DFT results

Formula; System; Functional; Remark; Bader charge on In at the site of attack [e]; Partial charge (Bader) on the leaving O [e]; QTAIM charge of the molecule's S atom [e]; Bader effective charge of the H atom that undergoes transfer [e]
InGaZnO4 glass; reaction In-O + H2S → In-SH + H-O of one molecule with one In-O bond, site: 2.19 Å In–O bond (typical), attacked In CN 6 (O), leaving O with 4 In neighbours at 108°, 112° and 139° to the bond, end point of the reaction; r²SCAN+rVV10; "a learned potential made the glass; other bonds change too; the attacked bond doesn't fully break"; 1.93; -1.27; -0.52; 0.54